Calculated properties

[r²SCAN] BeHgS2 (I-42d): electron band mass = 0.24 m_e
[PET-OMAD-S (machine-learned potential)] BiZnTi6 (Pm-3, cubic), Mg_Bi center, substituted fraction x = 1/4: ΔE_sub = 1.55 eV
[r²SCAN] Ta4N5 (I4/m, tetragonal), Y_Ta center, substituted fraction x = 1/16 (remark: doubtful): ΔE_sub = -0.43 eV
[HSE] AuCs2H5 (I4mm, tetragonal), (1 0 0)-oriented surface, 15.5 Å slab: calculated minimum direct energy gap = 2.300 eV
[HSE] BiAuOS (Cmme, orthorhombic), Bi_S^{×} center, simulation box of 32 atoms: density of electronic states g(E) within roughly 0.4 eV on either side of the Fermi level = 0.131 states/eV per atom
[GGA-PBEsol] In3Ag2Au3 (C2/m, monoclinic), Au_In^{×} center (next to 3 Ag, 5 Au and 2 In), 24-atom supercell, elemental reference states: E_f = 0.28 eV
[SOGGA] FeMo4Ta5 (P4/mmm, tetragonal), V_Mo^{×} center (8-fold site), 40-atom supercell, elemental reference states (remark: doubtful: it includes the strain energy of another functional's geometry): E_f = 3.88 eV
[GGA-PBEsol] BaSi (Pnma), (010) surface, 8.1 Å film: work function Φ = 2.61 eV